Calculated properties

According to r²SCAN, the coincidence interface of tetragonal MoSi2(110) with N-terminated TiN(111) (matched at 4:9 surface cells, rotated by 0.1°, TiN strained by 0.9% and 0.6%) (remark: an idealized interface; a lower structure may exist) has a d_min(Mo-N) across the interface of 2.11 Å, a d_min(Mo-Ti) across the interface of 2.66 Å, a d_min(Si-N) across the interface of 1.81 Å and a d_min(Si-Ti) across the interface of 2.41 Å.